Computed values

[DFT (PBEsol)] Hf5Fe4Ga(101) (P4/mmm, No. 123), film 9.2 angstroms in thickness (remark: doubtful): mean NN distance = 2.584 Å, slab thickness d between the centres of the outermost atoms = 8.268 Å, min. internuclear distance = 2.482 Å
[r2SCAN meta-GGA] V3Mo8(100) (C2/m, No. 12), film 9.4 angstroms in thickness: mean NN distance = 2.600 Å, slab thickness d between the centres of the outermost atoms = 8.439 Å, min. internuclear distance = 2.445 Å